We ran SevenNet-l3i5+D3(BJ) (machine-learned potential) on Sr2SnI6 (space group C2/m) and found that its shear modulus (Hill average) is 4.97 GPa, its Young's modulus (Hill average) is 13.07 GPa and its Poisson's ratio (Hill average) is 0.315.
When IrSnTe4 (space group C2/m) is calculated with PET-MAD-S 1.6 (machine-learned potential), the shear modulus (Hill average) is 18.53 GPa, the Young's modulus (Hill average) is 48.46 GPa, the Poisson's ratio (Hill average) is 0.308, the longitudinal speed of sound in a polycrystal is 2.877 km/s, the transverse speed of sound in a polycrystal is 1.517 km/s and the elastic Debye temperature is 165.8 K.
When Pt3RhNi2Al6 (space group I4mm) is calculated with SevenNet-0 (machine-learned potential), the shear modulus (Hill average) is 28.85 GPa, the Young's modulus (Hill average) is 80.87 GPa, the highest zone-centre vibration of the computed cell is 330.3 cm⁻¹, the Poisson's ratio (Hill average) is 0.402, the longitudinal speed of sound in a polycrystal is 4.249 km/s and the transverse speed of sound in a polycrystal is 1.722 km/s.
When Hf2Ta2NbC5 (space group I4/mmm) is calculated with SevenNet-l3i5 (machine-learned potential), the shear modulus (Hill average) is 164.8 GPa, the Young's modulus (Hill average) is 412.9 GPa, the elastic constant C11 is 491.2 GPa, the elastic constant C12 is 229.3 GPa, the elastic constant C13 is 121.8 GPa and the elastic constant C33 is 579.1 GPa.
We ran DFT (PBEsol) on Sc2Ni2BiSb (space group R3m) and found that its shear modulus (Hill average) is 66.18 GPa, its Young's modulus (Hill average) is 164.8 GPa, its elastic constant C11 is 194.9 GPa and its elastic constant C12 is 62.80 GPa.
We ran PET-OMat-S+D3(BJ) (machine-learned potential) on Nb2W2O11 (space group R-3m) and found that its shear modulus (Hill average) is 18.40 GPa, its Young's modulus (Hill average) is 48.57 GPa, its elastic constant C11 is 129.1 GPa, its elastic constant C12 is 64.42 GPa, its elastic constant C13 is 24.92 GPa and its elastic constant C33 is 33.10 GPa.
We ran DFT (PBEsol) on CuCd2AlSe4 (space group I-4) and found that its shear modulus (Hill average) is 20.96 GPa, its Young's modulus (Hill average) is 56.48 GPa, its elastic constant C11 is 79.96 GPa, its elastic constant C12 is 53.74 GPa, its elastic constant C13 is 53.04 GPa and its elastic constant C33 is 75.99 GPa.
We ran SevenNet-0 (machine-learned potential) on Ti5Ru (space group P4/mmm) (remark: doubtful: it relaxed to a cell whose proportions differ from the given one's by over 8%) and found that its shear modulus (Hill average) is 21.59 GPa, its Young's modulus (Hill average) is 60.74 GPa, its elastic constant C11 is 153.5 GPa, its elastic constant C12 is 112.0 GPa, its elastic constant C13 is 101.2 GPa and its elastic constant C33 is 102.0 GPa.
We ran Stillinger-Weber (force field) on Zn6Se5Te (space group P31m) and found that its shear modulus (Hill average) is 31.60 GPa, its Young's modulus (Hill average) is 82.32 GPa, its elastic constant C11 is 114.0 GPa, its elastic constant C12 is 49.95 GPa, its elastic constant C13 is 44.85 GPa and its elastic constant C33 is 118.1 GPa.
When InSbSSe2 (space group P3m1) is calculated with PET-OMat-S+D3(BJ) (machine-learned potential), the shear modulus (Hill average) is 15.16 GPa, the Young's modulus (Hill average) is 40.27 GPa, the elastic constant C11 is 78.38 GPa, the elastic constant C12 is 36.03 GPa, the elastic constant C13 is 21.65 GPa and the elastic constant C33 is 50.22 GPa.
When Co3PdFe (space group Cmcm) is calculated with EAM (force field), the shear modulus (Hill average) is 50.15 GPa, the Young's modulus (Hill average) is 137.3 GPa, the highest zone-centre vibration of the computed cell is 290.2 cm⁻¹, the Poisson's ratio (Hill average) is 0.368, the longitudinal speed of sound in a polycrystal is 5.064 km/s and the transverse speed of sound in a polycrystal is 2.311 km/s.
When Fe8Si7Ge (space group R3) is calculated with MACE-MPA-0 (machine-learned potential), the shear modulus (Hill average) is 122.6 GPa, the Young's modulus (Hill average) is 299.1 GPa, the highest zone-centre vibration of the computed cell is 375.4 cm⁻¹, the energy of mixing from FeSi and FeGe in the P213 structure is 8.863 meV/atom, the Poisson's ratio (Hill average) is 0.220 and the longitudinal speed of sound in a polycrystal is 7.103 km/s.
When PdRh3Ni4As2P2 (space group I4mm) is calculated with PET-OMat-S (machine-learned potential), the shear modulus (Hill average) is 58.25 GPa, the Young's modulus (Hill average) is 158.9 GPa, the highest zone-centre vibration of the computed cell is 424.5 cm⁻¹, the energy of mixing from Rh2Ni2AsP and Pd2Ni2AsP in the P4mm structure is -1.294 meV/atom, the Poisson's ratio (Hill average) is 0.364 and the longitudinal speed of sound in a polycrystal is 5.431 km/s.
When TiWO5 (space group Cm) is calculated with PET-OMat-S (machine-learned potential), the shear modulus (Hill average) is 58.13 GPa, the Young's modulus (Hill average) is 155.2 GPa, the Poisson's ratio (Hill average) is 0.335, the longitudinal speed of sound in a polycrystal is 6.564 km/s, the transverse speed of sound in a polycrystal is 3.267 km/s and the elastic Debye temperature is 457.5 K.
When Ir2RhPt12 (space group I4/m) is calculated with PET-OMat-S (machine-learned potential), the shear modulus (Hill average) is 65.95 GPa, the Young's modulus (Hill average) is 181.5 GPa, the elastic constant C11 is 319.9 GPa, the elastic constant C12 is 199.0 GPa, the elastic constant C13 is 214.7 GPa and the elastic constant C33 is 305.7 GPa.
When Ba2MnCrP4O14 (space group P1) is calculated with SevenNet-0 (machine-learned potential), the shear modulus (Hill average) is 20.23 GPa, the Young's modulus (Hill average) is 53.00 GPa, the highest zone-centre vibration of the computed cell is 1153 cm⁻¹, the energy of mixing from BaCrP2O7 and BaMnP2O7 in the P-1 structure is 0.079 meV/atom, the Poisson's ratio (Hill average) is 0.310 and the longitudinal speed of sound in a polycrystal is 4.306 km/s.
When K3AgAu2As2 (space group C2/m) is calculated with PET-OMat-S (machine-learned potential), the shear modulus (Hill average) is 7.99 GPa, the Young's modulus (Hill average) is 21.14 GPa, the highest zone-centre vibration of the computed cell is 219.6 cm⁻¹, the energy of mixing from K3Au3As2 and K3Ag3As2 in the R-3m structure is -7.736 meV/atom, the Poisson's ratio (Hill average) is 0.323 and the longitudinal speed of sound in a polycrystal is 2.361 km/s.
We ran PET-MAD-S 1.6 (machine-learned potential) on Y2VAsO8 (space group I-4) and found that its shear modulus (Hill average) is 70.43 GPa, its Young's modulus (Hill average) is 183.1 GPa, its highest zone-centre vibration of the computed cell is 827.4 cm⁻¹, its energy of mixing from YVO4 and YAsO4 in the I41/a structure is -6.884 meV/atom, its Poisson's ratio (Hill average) is 0.300 and its longitudinal speed of sound in a polycrystal is 6.957 km/s.
We ran EAM (force field) on NiCu3Al3 (space group R3m) (remark: doubtful: it relaxed to a cell whose proportions differ from the given one's by over 8%) and found that its shear modulus (Hill average) is 24.82 GPa, its Young's modulus (Hill average) is 67.78 GPa, its elastic constant C11 is 124.5 GPa, its elastic constant C12 is 64.12 GPa, its elastic constant C13 is 58.06 GPa and its elastic constant C33 is 147.4 GPa.
When W3SiO8 (space group Immm) is calculated with PET-OMAD-S (machine-learned potential), the shear modulus (Hill average) is 86.88 GPa, the Young's modulus (Hill average) is 236.8 GPa, the highest zone-centre vibration of the computed cell is 858.4 cm⁻¹, the Poisson's ratio (Hill average) is 0.363, the longitudinal speed of sound in a polycrystal is 6.465 km/s and the transverse speed of sound in a polycrystal is 2.998 km/s.
When NbRu3Co2Al4 (space group P4mm) is calculated with MACE-MPA-0 (machine-learned potential), the shear modulus (Hill average) is 98.92 GPa, the Young's modulus (Hill average) is 252.5 GPa, the elastic constant C11 is 309.4 GPa, the elastic constant C12 is 119.6 GPa, the elastic constant C13 is 134.0 GPa and the elastic constant C33 is 301.1 GPa.
We ran PET-MAD-S 1.6 (machine-learned potential) on Y3In3ZrTe8 (space group R-3m) and found that its shear modulus (Hill average) is 20.63 GPa, its Young's modulus (Hill average) is 50.02 GPa, its elastic constant C11 is 58.22 GPa, its elastic constant C12 is 13.47 GPa, its elastic constant C13 is 16.83 GPa and its elastic constant C33 is 50.40 GPa.
We ran PET-OMat-S (machine-learned potential) on V2MoFe (space group Pmma) and found that its shear modulus (Hill average) is 81.28 GPa, its Young's modulus (Hill average) is 215.3 GPa, its highest zone-centre vibration of the computed cell is 304.8 cm⁻¹, its Poisson's ratio (Hill average) is 0.324, its longitudinal speed of sound in a polycrystal is 6.272 km/s and its transverse speed of sound in a polycrystal is 3.198 km/s.
We ran SevenNet-0 (machine-learned potential) on Zr4Co3NiGe4 (space group I-42m) and found that its shear modulus (Hill average) is 38.06 GPa, its Young's modulus (Hill average) is 105.1 GPa, its highest zone-centre vibration of the computed cell is 234.8 cm⁻¹, its energy of mixing from ZrCoGe and ZrNiGe in the P4/nmm structure is 2.618 meV/atom, its Poisson's ratio (Hill average) is 0.381 and its longitudinal speed of sound in a polycrystal is 5.044 km/s.